DFT results

compound & space group & method & electronic density of states near the Fermi level (within about 0.2 eV) [states/eV per atom] \\
\hline
MoPtTe4 & P-6m2 & LAK & 0.426 \\